formula; space group; measured; theory; result
ZnInGaGeN4; Pm; -; PET-OMAD-S (machine-learned potential); volume per atom 12 Å3/atom
Li2O; Fm-3m; a = 4.61 Å (fluorite), density 2.02 g/cm³ (cubic, 298 K); r2SCAN; "a 4.573 Å; density ρ 2.075 g/cc; mean NN distance 1.980 Å"